Calculated properties

Within SevenNet-l3i5 (machine-learned potential), ZrCr2Al4 (I4/mmm) is found to have a bulk elastic modulus of 130 GPa. The (101) surface of Nb4WGe3 (I4/mcm) (11.4 Å film) was studied in r2SCAN+SOC, where its calculated band gap equals 0.00 eV.